First-principles data

Q: What does HSE12 give for Nb3Ru4Cu (space group I4/mmm)?
A: The N(E) within ~0.2 eV of EF is 0.145 states/eV per atom.